[HSE06 ΔSCF on r2SCAN+rVV10 geometries] bare, unpassivated (-111) surface of the monoclinic polymorph of HfO2, C atom (in C2H6N; bonded to 3 H and N; one of 2 alike) of the adsorbed product of the step Hf(NMe2)4 → Hf(NMe2)3* + NMe2*, θ = 0.76 nm⁻² (remark: not checked against measurements; the product may have lower forms): C 1s binding energy shift relative to C bonded to 3 H and one N in gas-phase TDMAH = -1.14 eV
[binary-encounter-Bethe (BEB) theory on Hartree-Fock orbitals with an ωB97M-V threshold] gaseous TiCpMe3, name: (cyclopentadienyl)trimethyltitanium (remark: not checked against measurements; Hartree-Fock's electronic state may differ from DFT's): electron-impact total ionization cross section (TICS) at 10 eV = 0.311 Å², electron-impact total ionization cross section (TICS) at 12 eV = 1.46 Å², electron-impact total ionization cross section (TICS) at 15 eV = 3.53 Å², electron-impact total ionization cross section (TICS) at 20 eV = 8.67 Å², electron-impact total ionization cross section (TICS) at 30 eV = 16.0 Å², electron-impact total ionization cross section (TICS) at 50 eV = 22.0 Å²
[PBE0-D3(BJ)//ωB97X-D3(BJ)] the gas-phase dissociative ionization e⁻ + SeMe2 → SeMe + CH3⁺ + 2 e⁻ (remark: not checked against measurements): minimum energy thermochemically required for the reaction at 0 K = 12.59 eV
[transition-state theory on r2SCAN+rVV10] clean Mo(110), reaction HfCp2Cl2 → Hf(C5H5)2Cl* + Cl* (HfCp2Cl2 = dichlorobis(cyclopentadienyl)hafnium), 1.12 nm² surface unit cell, gas-phase pressure of 10 Pa (remark: this method missed its lab check on sticking probabilities; an upper limit; no saddle was found; with estimated vibrations): log10 of the reaction probability per surface collision at 250 °C = 0.0
[r2SCAN+rVV10] amorphous SiO2 surface bearing 4.1 OH per square nanometre, etch step (*O)2SiF(OH) + H2O(g) → (*O)SiF(OH)2 + *OH (H2O breaking the Si-O back bond), bonded neighbors of one Si in the initial state: F (1.59 Å), O (1.59 Å), O (1.61 Å), O (1.63 Å), lateral cell area 1.45 nm² (remark: not checked against measurements; one patch of a glass that a learned potential made; one site of one small amorphous model; the reference surface relaxed to a lower form; the surface is metastable, as it has a lower form): adsorption energy of the reactant in the initial state, negative when bound = -0.82 eV, reaction energy from the separated reactants to the product = -0.16 eV, reaction energy from the separated reactants to the product, at the best site found = -0.52 eV
[LDA] tetragonal (P42/nmc) Hf0.5Zr0.5O2 with V on 12.5% of the cation sites and compensating vacancies on 3.12% of the cation sites, stress-free, one quasi-random Zr14Hf13V4O64 cell (remark: not checked against measurements; the tetragonal cell is distorted, and is tetragonal only on average): ε_∞ (mean) = 5.61
[B2GP-PLYP-D3(BJ)//ωB97X-D3(BJ)] gas-phase dissociative electron attachment e⁻ + Si(O)MeCl → Si(O)Me + Cl⁻ (remark: not checked against measurements): minimum energy thermochemically required for the reaction at 0 K = 0.99 eV
[r2SCAN with half a core hole] InGaZnO4 in the amorphous state, O atom (neighbours Ga at 1.85 Å (which has 4 O), Zn at 2.01 Å (4 O), Ga at 2.09 Å (5 O), Zn at 2.21 Å (5 O); 3.75 Å from the defect) at an O vacancy (charge 0; the missing O was bonded to 2 In and 1 Zn; nearest metals In at 1.8 Å, In at 1.8 Å, Zn at 2.9 Å, Zn at 3.4 Å and Ga at 3.6 Å), 1 eV broadening applied, energy calibrant: measured ZnO peak (remark: not checked against measurements; a learned potential made the glass): O K-edge absorption cross section at the 1st of 3 peaks = 1.12 Mb, X-ray absorption cross-section σ at the 2nd of 3 O K-edge peaks = 1.17 Mb, peak absorption cross section σ_peak at the oxygen K edge (3rd peak out of 3) = 0.53 Mb
[PBEsol (partly with r2SCAN force constants) + T-matrix and Boltzmann transport] zincite (ZnO), zinc-site silicon (Si_Zn), [defect] = 1×10²⁰ cm⁻³, q = +2, ignoring scattering from mobile carriers (remark: the same calculation in r2SCAN missed its lab check on dopants that give free carriers; the defect's scattering is probably a little low; the longest shear waves are probably too slow): ⟨τ_ph-def⁻¹⟩ at 0.5 THz (IFC perturbation only) = 0.019 ns⁻¹, ⟨τ_ph-def⁻¹⟩ at 1 THz (IFC perturbation only) = 0.33 ns⁻¹
[PBE0-D3(BJ)//ωB97X-D3(BJ)] gas-phase dissociative electron attachment e⁻ + TeMe(SMe) → Te(SMe) + CH3⁻ (remark: not checked against measurements): minimum energy thermochemically required for the reaction at 0 K = 2.17 eV
[RPBE//rev-vdW-DF2] the reaction Ir(EtCp)(cod)* → Ir(cyclo[C(CHCH3)CHCHCHCH])(cod)* + H* on Ir(111) precovered with 1.2 (EtCp) per nm², 1.61 nm² cell, cod: 1,5-cyclooctadiene (remark: the barrier may be too high, as the path starts above the reactants' lowest state; the reactant is unbound in this method, so this means little): transition-state energy relative to the adsorbed reactant = 1.13 eV
[ωB97M-V//ωB97X-D3(BJ)] gaseous SiH2(NHtBu)2, name: bis(tert-butylamino)silane (BTBAS) (remark: not checked against measurements): vertical IE = 8.42 eV, adiabatic ionization potential = 7.97 eV
[r2SCAN] TiSi2 (Fddd), bound H–vacancy pair, with the vacancy on the Ti site,, H adjacent to 2 Si and 1 Ti: energy quantum of the softest of the three localised hydrogen vibrations with the host held fixed = 59 meV, H vibrational energy ħω (middle of three modes, frozen host lattice) = 127 meV, energy of the highest of the three local vibrational modes of H in a frozen host lattice = 156 meV
[DLPNO-CCSD(T)/CBS//B3LYP-D4 plus ωB97M-V/SMD solvation with no outer waters] aqueous ligand substitution [B(OH)3] + H2O2 → [B(HO2)(OH)2] + H2O, ligand, in any protonation state: peroxide (remark: not checked against measurements, and ωB97M-V/SMD's mean absolute error on binding constants is 8.1 log units): decadic logarithm of K_eq at 25 °C = -2.2
[scalar-relativistic CCSD(T)] pair of neutral Ca and Rh atoms in vacuum, lowest-lying state found, measured from the free-atom dissociation limit (remark: not checked against measurements): two-body interaction energy at 1.3 Å separation = 24.53 eV, two-body interaction energy at 1.4 Å separation = 13.88 eV, two-body interaction energy at 1.5 Å separation = 7.243 eV, two-body interaction energy at 1.6 Å separation = 3.244 eV
[PBE0-D3(BJ) on r2SCAN+rVV10 geometries] TiO2 in the amorphous state, one Ar atom, bottleneck of one cell, d(center–nearest atom) = 1.37 Å in the unperturbed host, guest–host d_min = 2.49 Å for Ar···O (remark: not checked against measurements; a learned potential made the glass; bonds of the glass change; what the saddle joins is unconfirmed; the barrier is only a lower bound for its path; a lower path may be missing; the top is approximate, as no saddle converged): bottleneck energy of the easiest permeation path through the glass, relative to the permeant in vacuum = 4.08 eV, diffusion barrier (highest point on the lowest-barrier path through the glass, relative to the lowest-energy site) = 2.80 eV